Q: What does PBE give for ordered In₀.₇₅Ga₀.₂₅N (P-43m, No. 215)?
A: The volume per atom is 14.9 Å^3/atom.

Q: What does PBE give for the neutral point defect V_Pb in SnPbSSe (Pmm2, No. 25) (32-atom cell, from the pure elements) (remark: doubtful)?
A: The energy of formation is 1.80 eV.

Task: estimate the PBE0@PBE result for a sheet of LiBiCl2Br2 (Cmmm) (3 layers).
Answer: electron affinity 3.53 eV

Q: What does PBE give for the (100) surface of rutile MoO2 (P42/mnm) (4.7 Å film)?
A: The N(E) within ~0.2 eV of E_F is 0.709 states/eV per atom, the spin polarisation in the vicinity of the Fermi level is -1.69 % and the maximum local spin moment is 1.301 μ_B.

Q: What does PBEsol give for the neutral point defect Vac_N (4-fold site) in V₄ScN₅ (P4/mmm, No. 123) (30-atom cell)?
A: The average outward movement of the atoms coordinating the defect site is -0.046 Å and the largest host-atom relaxation distance is 0.163 Å.

Task: estimate the PBE+D4 result for Ga₃AsBi₂ (010) (Imm2, No. 44) (19.4 Å film).
Answer: N(E) within ~0.2 eV of E_F 0.042 states/eV per atom

Measurements on bulk Si3N4 (γ, spinel, Fd-3m) find a band gap of 5.05 eV.
Q: What does HSE06@PBE give for beta-Si₃N₄ (0001) (4.3 Å film)?
A: The theoretical minimum direct band gap is 2.849 eV.

Q: What does PBEsol give for NbTi₅N₆ (100) (C2/m, No. 12) (12.7 Å film)?
A: The average nearest-neighbor distance ⟨d_NN⟩ is 2.065 Å, the slab thickness d between the centres of the outermost atoms is 10.79 Å and the separation of the closest pair of atoms is 1.980 Å.

Task: estimate the PBE+rVV10L result for cubic InN (110) (12.5 Å film) (remark: doubtful: it includes the strain energy of another functional's geometry).
Answer: γ_surf 1.51 J/m2

Q: What does SevenNet-l3i5 (machine-learned potential) give for TaScGe₄ (F222, No. 22)?
A: The volume per atom is 17.4 Å^3/atom.

Task: estimate the r2SCAN result for the point defect F_O in In₂MnO₄ (I4₁/amd, No. 141) (1 in 16) (remark: doubtful).
Answer: total spin moment per cell 0.031 μ_B and maximum local spin moment 4.101 μ_B

Task: estimate the r2SCAN result for Y2ScInGa2N6 (Cm).
Answer: mean Sc–neighbor distance (6 nearest neighbors) 2.293 Å and mean Y–neighbor distance (6 nearest neighbors) 2.363 Å